Calculated properties

NaZn₂Ta₃O₁₀ (sodium zinc tantalum oxide) [P4/mmm, no. 123]
functional: SevenNet-l3i5+D3(BJ) (machine-learned potential)
lowest zone-centre optic mode frequency (negative when imaginary): -125.1 cm^-1

VSe (vanadium selenide) [Cmcm, no. 63], +1% (001) biaxial strain
functional: DFT-PBEsol
d_max from Se to its first coordination shell: 2.575 Å
ε_⊥ (normal to the (001) plane): -1.117 %

ordered ScIn₀.₅Ga₀.₅O₃ [R3, no. 146], -1% (112̄0) biaxial strain
functional: MACE-MPA-0 (machine-learned potential)
cell volume per atom: 11.6 Å^3/atom

YGa₂AlN₄ (yttrium gallium aluminum nitride) [Pm, no. 6]
functional: PET-OMAD-S (machine-learned potential)
K_0: 156 GPa

TaRhRu₂ intermetallic [P4/mmm, no. 123]
functional: BLYP
remark: doubtful: it includes the strain energy of another functional's geometry
E_f: -0.26 eV/atom

Mo₉PtTiCu intermetallic [P4mm, no. 99], in the Mo₉PtNiCu lattice
functional: DFT-PBEsol
calculated E_gap: 0.00 eV

ordered BaZr₀.₅Ti₀.₅O₃ [Pmm2, no. 25], [001]–[100] shear strain: +1.5%
functional: DFT-PBE
remark: doubtful: the cells may differ in a second way, such as a distortion that only some of them made, so their differences needn't come from the stated change
harmonic mean of the directional hole effective masses: 1.305 m0
total energy per atom referenced to zero strain: -5.017 meV per atom
τ_shear: 0.706 GPa

Bi₂TiFeO₆ (bismuth titanium iron oxide) [Amm2, no. 38], -4.5% (001) biaxial strain
functional: MACE-MPA-0 (machine-learned potential)
cell volume per atom: 15.1 Å^3/atom